With HSE06, we obtain for C on O's site next to N on O's site in HfO2 (Pca21) (charge 0, spin 1/2, on the O site with 4 Hf at a mean 2.18 Å and the O site with 4 Hf at a mean 2.18 Å, about C1 symmetry, nucleus: Hf with 6 O at 2.03 to 2.38 Å and 1 C at 2.57 Å, 2.57 Å from the atom with the most spin) (remark: the electron may be partly the host's own) an atomic spin population (Voronoi partitioning) of 0.048 electrons, a net s-electron spin within the atom's projector augmented-wave sphere of 0.001 electrons, a p-projected spin magnetization within the atom's PAW sphere of 0.004 electrons and a N_d↑ − N_d↓ in the atom's PAW sphere of 0.031 electrons.
Calculations on a boron–chlorine defect pair (B_C–Cl_C) in 4H-SiC (4H polytype, charge +1, spin 1/2, on the hexagonal site of C and the quasi-cubic site of C, about Cs symmetry, nucleus: Si with 4 C at 1.88 to 1.91 Å and 1 Si at 2.61 Å, 2.61 Å from the atom with the most spin) with DD-PBE0 on HSE06 geometries yield an atomic spin population (Voronoi partitioning) of 0.054 electrons.